Calculated properties

| compound | space group | theory | result | experiment |
|---|---|---|---|---|
| Bi3InCuPt4 | No. 187 | r2SCAN meta-GGA | calculated density 14.14 g/cm³; atomisation energy per atom 4.24 eV/atom; D(E_F) 0.40 per eV per atom | - |
| HfOBr2 | No. 44 | r2SCAN meta-GGA | calculated density 5.72 g/cm³; atomisation energy per atom 5.23 eV/atom | - |
| Ir6NbLi | No. 225 | r2SCAN meta-GGA | calculated density 18.20 g/cm³; E_compound − E_competing phases 158 meV per atom; atomisation energy per atom 6.63 eV/atom; D(E_F) 0.99 per eV per atom | - |
| nitrosyl hexafluorophosphate | No. 7 | r2SCAN+rVV10 | calculated density 2.80 g/cm³; E_compound − E_competing phases 6 meV per atom; atomisation energy per atom 3.97 eV/atom | - |
| disodium trisulfide | No. 5 | r2SCAN+rVV10 | calculated density 2.18 g/cm³; E_compound − E_competing phases 16 meV per atom; atomisation energy per atom 3.12 eV/atom | - |
| RuHfP8 | No. 163 | r2SCAN meta-GGA | calculated density 5.26 g/cm³; E_compound − E_competing phases 80 meV per atom; atomisation energy per atom 4.48 eV/atom; D(E_F) 0.30 per eV per atom | - |
| ZnIn3As3Te | R3m | r2SCAN+rVV10 | calculated density 5.62 g/cm³; atomisation energy per atom 3.04 eV/atom | - |
| BiPbO2Cl | No. 62 | r2SCAN+rVV10 | calculated density 8.33 g/cm³; E_compound − E_competing phases -68 meV per atom; atomisation energy per atom 4.02 eV/atom | BiPbO2Cl (perite, Cmcm): density = 8.16 g/cm³ |